Simulation summary

formula; case; theory; remark; result
glassy ZnSnO₃; reaction Zn-O + H2 → Zn-H + H-O of one molecule with one Zn-O bond, attack on the Zn of one ZnO4 unit, at a 1.88 Å bond selected for a low-lying product, leaving O shared by 3 Zn at 97° and 101° to that bond; r2SCAN on r2SCAN+rVV10 geometries; "the same calculation in r2SCAN+rVV10 missed its lab check on reaction energies; a learned potential made the glass; other bonds change too; the search is unsure in glasses with a metal; reducing the cations instead may be far more favourable; the molecule falls apart with no barrier"; net reaction energy E_rxn (reference: molecule in vacuum and empty glass matrix, negative values favorable) 0.35 eV
reaction Cu(acac)2* + H* → Cu(acac)* + Hacac* on Al-terminated θ-CuAl2(001); Hacac: acetylacetone (enol), acac: acetylacetonate; rev-vdW-DF2; "this method puts whole depositions too far uphill; the surface itself rearranges"; reaction energy relative to isolated adsorbed species, without coadsorbate interactions -0.66 eV